1. Cr2NiS4 (C2/m, #12): DFT (r2SCAN) energy of formation -0.89 eV/atom
2. Ga2GeS5 (Cm, #8): DFT (r2SCAN) energy of formation -0.50 eV/atom
3. NiRb2F5 (P4/mmm, #123): r²SCAN+U energy of formation -2.57 eV/atom
4. Y2ScOsC4 (Immm): DFT (r2SCAN) energy of formation -0.41 eV/atom
5. Ru2BaP2 (I4/mmm, #139): DFT (r2SCAN) energy of formation -1.08 eV/atom
6. RhTh (Cmcm, #63): DFT (r2SCAN) energy of formation -1.00 eV/atom; vs observed: formation enthalpy = -232.6 kJ/mol, or -1.205 eV/atom (orthorhombic, 298 K)
7. NbTaC2 (P63/mmc, #194): DFT (r2SCAN) energy of formation -0.62 eV/atom
8. BaRh2P2 (I4/mmm): r²SCAN+rVV10 energy of formation -1.10 eV/atom
9. Hg3BClF3 (Cm): r²SCAN+rVV10 energy of formation -1.63 eV/atom
10. Ra (Fm-3m): DFT (r2SCAN) energy of formation 0.02 eV/atom
11. Ga2CaF6 (P21/c, #14): DFT (r2SCAN) energy of formation -3.08 eV/atom
12. K2CdTe2O6 (R-3m, #166): r²SCANh energy of formation -1.42 eV/atom